DFT results

Crystal & Symmetry & Case & Method & Remark & Workfunction [eV] \\
\hline
(100)-oriented BaPdSn3 surface & #107 & slab thickness = 7.3 Å & DFT-HSE06 & doubtful & 3.71 \\